First-principles data

tetragonal Hf2 Mo1 Pt1 (P4/mmm), W substituting for Hf, substitution level 1/16
functional: optB88-vdW
D(E) averaged from about 0.4 eV below to about 0.4 eV above EF: 0.635 states/eV per atom

ScAlO3 perovskite, Mn substituting for Sc, substitution level 1/8
functional: r²SCAN
lattice parameter a: 5.199 Å
lattice constant b: 7.249 Å
c lattice constant: 4.907 Å
⟨dNN⟩ (dopant site, 8-fold coordination): 2.246 Å
ΔV_atom/V_atom: -0.371 %